DFT results

* cubic Mg27Te16Se7S4 (F-43m): HSE06 calculated bandgap 2.8 eV